crystal; system; theory; result
Si(111):H with one H per top Si; etch step (*Si)3SiH + HCl(g) → (*Si)2SiHCl + *SiH (HCl breaking the Si-Si back bond), periodic surface cell, 1.15 nm² in area; r2SCAN+rVV10; "r(Si-Cl) at the TS, bond formed 2.86 angstrom; r(Si-H) at the TS, bond formed 1.69 angstrom; r(Cl-H) at the TS, bond broken 2.00 angstrom; r‡(Si-Si), bond cleaved in the reaction 2.78 angstrom; minimum possible magnitude of the TS imaginary frequency 421 cm-1"
F-terminated α-quartz SiO2(0001) (9.7 F/nm²); "etch step (*O)SiF3 + HCl(g) → *OH + SiClF3(g) (HCl breaking the last Si-O back bond; once the site has reacted with 1 HF), simulation box with 1.44 nm² in-plane area"; r2SCAN+rVV10; "Si-Cl distance at the transition state (a bond that the reaction forms) 2.48 Å; O-H distance at the transition state (a bond that the reaction forms) 1.17 Å; scissile Cl–H bond length in the transition structure 1.61 angstrom; scissile Si–O bond length in the transition structure 1.74 angstrom; lower bound on the magnitude of the TS imaginary frequency 641 cm-1"